DFT-HSE06 run on BiSbF7 (P1, triclinic) finished: theoretical minimum direct band gap = 5.05 eV, theoretical band gap including spin-orbit coupling = 4.44 eV, volumetric mass density = 4.77 g/cm3, energy relative to the most stable decomposition products = -3 meV per atom